Computed values

TiAs in P63/mmc, (10-10) surface by DFT-PBEsol -> work function 4.39 eV
Ni$_{13}$Pt$_2$ in P$\bar{1}$, (103) surface plane by DFT-r2SCAN -> work function 4.88 eV
Heusler TiMnCo$_2$, (110) surface plane by DFT-r2SCAN -> work function 4.68 eV
YNb$_2$Al$_4$ in I4/mmm, (101) surface plane by DFT-r2SCAN -> work function 4.50 eV